Simulation summary

| Formula | Case | Theory | Remark | Segregation energy of the most favorable segregation site, with respect to an interstitial site in bulk RuAl (negative for binding) [eV] |
|---|---|---|---|---|
| interstitial carbon at the coincidence boundary between RuAl(110) and the Ti-terminated TiN(111) surface | one solute atom per 1.64 nm², matched at 13:21 surface cells, rotated by 11.3°, TiN strained by 1.7% and -1.2% | RPBE | not checked against measurements; an idealized interface, with no sites tried inside the TiN | -1.63 |
| interstitial B at the Σ7 (321)[-111] symmetric tilt grain boundary in CsCl-type RuAl | one solute atom per 1.00 nm² | DFT-PBEsol | not checked against measurements | -1.49 |